Calculated properties

Calculations on the B-Sc pair (B(C)–Sc(Si)) in 4H-SiC (4H polytype, charge -1, spin 1/2, on the hexagonal site of C and the quasi-cubic site of Si, about Cs symmetry, nucleus: Si with 4 C at 1.88 to 1.89 Å, 3.28 Å from the atom with the most spin) with PBEsol on HSE06 geometries (remark: the isotropic part lacks core polarization) yield a Fermi-contact hyperfine coupling a for silicon-29 of -16.4 MHz and a ²⁹Si dipolar hyperfine coupling T (A∥ = a_iso + 2T) of -0.69 MHz.
Calculations on the B-Se pair (B(Si)–Se(Si)) in diamond cubic Si [Fd-3m] (charge 0, spin 1/2, about Cs symmetry, nucleus: Si with 4 Si at 2.36 to 2.37 Å, 5.87 Å from the atom with the most spin, mean of 2 alike) with r2SCAN on HSE06 geometries (remark: probably depends on the cell's size; the isotropic part lacks core polarization) yield a Fermi-contact hyperfine coupling a for silicon-29 of -15.3 MHz and a ²⁹Si dipolar hyperfine coupling T (A∥ = a_iso + 2T) of -0.42 MHz.